First-principles data

At the DFT (PBE) level, S$_{P}$ (8-fold site) in Sr$_3$P$_4$ in Cc, no. 9 (1 out of 16) (remark: doubtful) shows a cell spin magnetic moment of 0.340 μ_B and a largest local magnetic moment (spin contribution) of 0.047 μ_B.
According to PBE+D3, Li$_{Al}^{0}$ in Li$_3$GaAl$_2$O$_6$ in C2/m, no. 12 (simulation box of 36 atoms) has a cell spin magnetic moment of 2 μ_B and a largest local magnetic moment (spin contribution) of 0.254 μ_B.
At the DFT (PBE) level, As$_{Se}$ (next to 3 W) in WMoSe$_2$Te$_2$ in P3m1, no. 156 (25% As substitution) (remark: doubtful: the moment doesn't fit the electron count, so bands are partly filled on this k-mesh) shows a cell spin magnetic moment of 0.567 μ_B and a largest local magnetic moment (spin contribution) of 0.343 μ_B.
At the BLYP level, a neutral Sn vacancy in CdSnO3 in R32 (30-atom cell) shows a cell spin magnetic moment of 3.999 μ_B and a largest local magnetic moment (spin contribution) of 0.447 μ_B.